crystal, case, theory, remark, defect level (+3/+1) above E_V of a-Al₂O₃ [eV]
V_O with added H near the a-Al₂O₃/a-SiO₂ interface, 1.2 Å into the a-Al₂O₃ from interface 2, TASK, one site in one model; the passivant doesn't stay bonded at the defect; includes a wider rearrangement of the stack; an unsure charge correction; the same calculation in HSE06 missed its lab check, 1.57